DFT results

crystal & symmetry & method & result \\
\hline
Mg4VRh5 & P4/mmm & r2SCAN meta-GGA & occupation n_3d per V atom 3.7; centroid of the occupied V 3d PDOS (E$_{F}$ = 0) -2.74 eV; occupation n_4d per Rh atom 8.7; centroid of the occupied Rh 4d PDOS (E$_{F}$ = 0) -2.28 eV \\
Sc6SiTe2 & Pnma & r2SCAN meta-GGA & occupation n_5p per Te atom 4.6; centroid of the occupied Te 5p PDOS (E$_{F}$ = 0) -4.27 eV \\
Remeika phase La$_{3}$Rh$_{4}$Sn$_{13}$ & - & r2SCAN meta-GGA & occupation n_5s per Sn atom 1.5; centroid of the occupied Sn 5s PDOS (E$_{F}$ = 0) -7.31 eV; occupation n_5p per Sn atom 2.5; centroid of the occupied Sn 5p PDOS (E$_{F}$ = 0) -3.08 eV \\
FNa$_{5}$Nd$_{4}$O$_{16}$Si$_{4}$ & I-4, #82 & r2SCAN meta-GGA & occupation n_2p per F atom 5.6; fluorine 2p band centre (filled states only, valence band top at zero) -3.19 eV \\
RbLiSe & P4/nmm & r²SCAN+rVV10 & occupation n_4p per Rb atom 6.0; rubidium 4p band centre (filled states only, valence band top at zero) -10.79 eV; occupation n_4p per Se atom 5.4; selenium 4p band centre (filled states only, valence band top at zero) -0.97 eV \\
K3Na2TlF6 & C2/m & r2SCAN meta-GGA & occupation n_2p per F atom 5.8; fluorine 2p band centre (filled states only, valence band top at zero) -2.48 eV \\
Ba$_{3}$NpO$_{9}$Ti$_{2}$ & P-3m1, #164 & r²SCAN+U & occupation n_5p per Ba atom 5.9; barium 5p band centre (filled states only, valence band top at zero) -11.86 eV; occupation n_6d per Np atom 1.5; neptunium 6d band centre (filled states only, valence band top at zero) -4.01 eV; occupation n_5f per Np atom 3.8; neptunium 5f band centre (filled states only, valence band top at zero) -1.01 eV \\
C$_{21}$H$_{15}$F$_{2}$NO & P2$_{1}$, #4 & r²SCAN+rVV10 & occupation n_2p per N atom 3.5; nitrogen 2p band centre (filled states only, valence band top at zero) -3.30 eV; occupation n_2p per F atom 5.2; fluorine 2p band centre (filled states only, valence band top at zero) -5.50 eV \\
C$_{18}$H$_{20}$CuN$_{2}$O$_{10}$S$_{2}$ & P-1, #2 & r²SCAN+rVV10 & occupation n_2p per C atom 2.5; carbon 2p band centre (filled states only, valence band top at zero) -5.53 eV; occupation n_2p per O atom 4.7; oxygen 2p band centre (filled states only, valence band top at zero) -3.85 eV; occupation n_3p per S atom 2.7; sulfur 3p band centre (filled states only, valence band top at zero) -4.77 eV \\
CuPt$_{2}$W & P4/mmm, #123 & r2SCAN meta-GGA & occupation n_5d per W atom 4.9; centroid of the occupied W 5d PDOS (E$_{F}$ = 0) -3.42 eV; occupation n_5d per Pt atom 8.9; centroid of the occupied Pt 5d PDOS (E$_{F}$ = 0) -4.10 eV; occupation n_3d per Cu atom 9.7; centroid of the occupied Cu 3d PDOS (E$_{F}$ = 0) -2.42 eV \\
BaCaF$_{7}$Ti & P2$_{1}$/c, #14 & r²SCAN+U & occupation n_5p per Ba atom 6.0; barium 5p band centre (filled states only, valence band top at zero) -12.38 eV; occupation n_3d per Ti atom 1.9; titanium 3d band centre (filled states only, valence band top at zero) -3.62 eV; occupation n_2p per F atom 5.7; fluorine 2p band centre (filled states only, valence band top at zero) -5.44 eV \\
NaNpO$_{6}$Ti & P-31c, #163 & r2SCAN meta-GGA & occupation n_2p per O atom 4.6; oxygen 2p band centre (filled states only, valence band top at zero) -2.15 eV \\
PrSi$_{2}$ & I4$_{1}$/amd, #141 & r2SCAN meta-GGA & occupation n_5d per Pr atom 2.3; centroid of the occupied Pr 5d PDOS (E$_{F}$ = 0) -2.86 eV; occupation n_3p per Si atom 2.8; centroid of the occupied Si 3p PDOS (E$_{F}$ = 0) -4.14 eV \\
TmBi2O4Cl & P4/mmm & r2SCAN meta-GGA & occupation n_5d per Tm atom 1.1; thulium 5d band centre (filled states only, valence band top at zero) -3.03 eV; occupation n_6s per Bi atom 1.7; bismuth 6s band centre (filled states only, valence band top at zero) -8.16 eV; occupation n_6p per Bi atom 1.4; bismuth 6p band centre (filled states only, valence band top at zero) -3.44 eV \\
Cl$_{5}$CuK$_{2}$Mg & Cmc2$_{1}$, #36 & r²SCAN+rVV10 & occupation n_3p per K atom 6.0; potassium 3p band centre (filled states only, valence band top at zero) -13.78 eV; occupation n_3d per Cu atom 9.8; copper 3d band centre (filled states only, valence band top at zero) -0.87 eV; occupation n_3p per Cl atom 5.7; chlorine 3p band centre (filled states only, valence band top at zero) -4.18 eV \\
InF & Pnma & r²SCAN+rVV10 & occupation n_5s per In atom 1.3; centroid of the occupied In 5s PDOS (E$_{F}$ = 0) -4.71 eV; occupation n_5p per In atom 1.0; centroid of the occupied In 5p PDOS (E$_{F}$ = 0) -4.78 eV; occupation n_2p per F atom 5.5; centroid of the occupied F 2p PDOS (E$_{F}$ = 0) -6.71 eV \\
Al$_{2}$Sr$_{3}$Zn$_{7}$ & R-3m, #166 & r2SCAN meta-GGA & occupation n_3d per Zn atom 10; centroid of the occupied Zn 3d PDOS (E$_{F}$ = 0) -7.37 eV; occupation n_3p per Al atom 3.1; centroid of the occupied Al 3p PDOS (E$_{F}$ = 0) -3.09 eV \\
Ba4PAt3 & Cmmm & r²SCAN+rVV10 & occupation n_5p per Ba atom 5.9; centroid of the occupied Ba 5p PDOS (E$_{F}$ = 0) -14.90 eV; occupation n_3p per P atom 4.9; centroid of the occupied P 3p PDOS (E$_{F}$ = 0) -2.29 eV; occupation n_6p per At atom 5.7 \\
PrCoC2 & Cc & r2SCAN meta-GGA & occupation n_5d per Pr atom 2.0; centroid of the occupied Pr 5d PDOS (E$_{F}$ = 0) -3.56 eV; occupation n_3d per Co atom 7.8; centroid of the occupied Co 3d PDOS (E$_{F}$ = 0) -1.69 eV; occupation n_2p per C atom 3.2; centroid of the occupied C 2p PDOS (E$_{F}$ = 0) -5.00 eV \\
CoMn$_{4}$O$_{8}$ & C2/m, #12 & r²SCAN+U & occupation n_3d per Co atom 7.2; centroid of the occupied Co 3d PDOS (E$_{F}$ = 0) -3.79 eV; occupation n_3d per Mn atom 4.9; centroid of the occupied Mn 3d PDOS (E$_{F}$ = 0) -5.07 eV; occupation n_2p per O atom 5.0; centroid of the occupied O 2p PDOS (E$_{F}$ = 0) -4.99 eV \\
As$_{2}$Ba$_{3}$O$_{8}$ & R-3m, #166 & r2SCAN meta-GGA & occupation n_5p per Ba atom 5.9; barium 5p band centre (filled states only, valence band top at zero) -10.08 eV; occupation n_4s per As atom 0.5; arsenic 4s band centre (filled states only, valence band top at zero) -7.22 eV; occupation n_4p per As atom 1.2; arsenic 4p band centre (filled states only, valence band top at zero) -3.86 eV \\
Ga$_{2}$LaPt$_{2}$ & P4/nmm, #129 & r2SCAN meta-GGA & occupation n_4s per Ga atom 1.2; centroid of the occupied Ga 4s PDOS (E$_{F}$ = 0) -6.80 eV; occupation n_4p per Ga atom 2.1; centroid of the occupied Ga 4p PDOS (E$_{F}$ = 0) -3.25 eV \\
ScRhGa & Pnma & r2SCAN meta-GGA & occupation n_3d per Sc atom 1.7; centroid of the occupied Sc 3d PDOS (E$_{F}$ = 0) -1.95 eV; occupation n_4d per Rh atom 8.4; centroid of the occupied Rh 4d PDOS (E$_{F}$ = 0) -2.62 eV; occupation n_4s per Ga atom 1.2; centroid of the occupied Ga 4s PDOS (E$_{F}$ = 0) -6.90 eV \\
Y6SbP4 & Cmcm & r2SCAN meta-GGA & occupation n_4d per Y atom 2.0; occupation n_5s per Sb atom 1.5; centroid of the occupied Sb 5s PDOS (E$_{F}$ = 0) -9.74 eV; occupation n_5p per Sb atom 3.9; centroid of the occupied Sb 5p PDOS (E$_{F}$ = 0) -2.92 eV; occupation n_3p per P atom 4.0 \\
CaHKO$_{4}$Si & P2$_{1}$, #4 & r2SCAN meta-GGA & occupation n_2p per O atom 5.2; oxygen 2p band centre (filled states only, valence band top at zero) -2.11 eV \\
Ag5Os2Cl12 & P-1 & r²SCAN+rVV10 & occupation n_4d per Ag atom 9.8; centroid of the occupied Ag 4d PDOS (E$_{F}$ = 0) -2.36 eV; occupation n_5d per Os atom 6.2; centroid of the occupied Os 5d PDOS (E$_{F}$ = 0) -4.32 eV; occupation n_3p per Cl atom 5.4; centroid of the occupied Cl 3p PDOS (E$_{F}$ = 0) -3.33 eV \\
BSb$_{6}$Ti$_{10}$ & P-31m, #162 & r2SCAN meta-GGA & occupation n_5p per Sb atom 3.7; centroid of the occupied Sb 5p PDOS (E$_{F}$ = 0) -4.07 eV \\
AmFeNaO$_{6}$W & P2$_{1}$, #4 & r²SCAN+U & occupation n_5d per W atom 3.0; tungsten 5d band centre (filled states only, valence band top at zero) -6.23 eV; occupation n_2p per O atom 4.9; oxygen 2p band centre (filled states only, valence band top at zero) -4.36 eV \\
C19H14N4OS & P-1 & r²SCAN+rVV10 & occupation n_2p per N atom 3.3; nitrogen 2p band centre (filled states only, valence band top at zero) -4.34 eV; occupation n_3p per S atom 3.8; sulfur 3p band centre (filled states only, valence band top at zero) -2.61 eV \\
MgSb2F12 & C2 & r²SCAN+rVV10 & occupation n_5s per Sb atom 0.6; antimony 5s band centre (filled states only, valence band top at zero) -7.05 eV; occupation n_5p per Sb atom 0.8; antimony 5p band centre (filled states only, valence band top at zero) -3.71 eV; occupation n_2p per F atom 5.6; fluorine 2p band centre (filled states only, valence band top at zero) -1.74 eV \\
In$_{5}$Pt$_{2}$Sc$_{4}$ & P2/m, #10 & r2SCAN meta-GGA & occupation n_5p per In atom 2.3; centroid of the occupied In 5p PDOS (E$_{F}$ = 0) -2.74 eV \\
B$_{2}$Cu$_{2}$Rh$_{5}$Si & P4/mbm, #127 & r2SCAN meta-GGA & occupation n_4d per Rh atom 8.3; centroid of the occupied Rh 4d PDOS (E$_{F}$ = 0) -3.03 eV; occupation n_3d per Cu atom 9.7; centroid of the occupied Cu 3d PDOS (E$_{F}$ = 0) -2.07 eV; occupation n_3p per Si atom 2.7; centroid of the occupied Si 3p PDOS (E$_{F}$ = 0) -4.77 eV \\